Calculated properties

r²SCAN predicts that interstitial H next to interstitial H in 2H-MoS2 (P63/mmc) (2H polytype, at the measured lattice, charge 0, Ci symmetry) has a bond length r(H–H) in the defect center of 0.750 Å and a total spin moment m<sub>spin</sub> of 0 μB.
GGA-PBEsol predicts that the H–H complex (H<sub>i</sub>–H<sub>i</sub>) in h-BN (at the measured lattice, charge 0, nearly C2h symmetry) has a bond length r(H–H) in the defect center of 0.757 Å.
r²SCAN predicts that the H–H complex (H<sub>i</sub>–H<sub>i</sub>) in wurtzite ZnO (charge 0, C3v symmetry) has a bond length r(H–H) in the defect center of 0.740 Å and a total spin moment m<sub>spin</sub> of 0 μB.
GGA-PBEsol gives the H–H complex (H<sub>i</sub>–H<sub>i</sub>) in diamond-cubic Ge (Fd-3m, #227) (at the measured lattice, charge 0, Cs symmetry) (remark: the cell may be too small) a length of the defect's H-H bond from a single-k-point calculation in a supercell of 64 sites of 0.787 Å.
PBEsol at r2SCAN's lattice predicts that interstitial H next to interstitial H in alpha-quartz SiO2 (P3221) (charge 0, C2 symmetry) has a bond length r(H–H) in the defect center of 0.756 Å.
PBEsol at r2SCAN's lattice gives the H–H complex (H<sub>i</sub>–H<sub>i</sub>) in α-Al<sub>2</sub>O<sub>3</sub> (R-3c, #167) (charge 0, Ci symmetry) a bond length r(H–H) in the defect center of 0.739 Å.
HSE06 at r2SCAN's lattice gives the H–H complex (H<sub>i</sub>–H<sub>i</sub>) in monoclinic HfO<sub>2</sub> (charge 0, C1 symmetry) a bond length r(H–H) in the defect center of 0.745 Å.